W3Re in R-3m | GGA-PBEsol | a-axis length: 8.864 Å | c-axis lattice parameter: 2.723 Å | mass density: 19.83 g cm⁻³ | average nearest-neighbour interatomic distance: 2.715 Å | smallest interatomic separation: 2.715 Å
MnFePtCo in P4mm | r²SCAN | magnetic moment: 2.34 μB/atom